First-principles data

Si: silicon with 3 Si removed, in charge state −2, structure d2e148 | PBEsol | energy from the start: -1.75 eV
HfO2: monoclinic HfO2 with 1 Mg and 1 O added, in charge state +2, structure a2a6f1 | r2SCAN meta-GGA | energy from the start: -0.37 eV
SiC: 4H-SiC with 3 O added, structure acf5cb | r2SCAN meta-GGA | energy from the start: -1.44 eV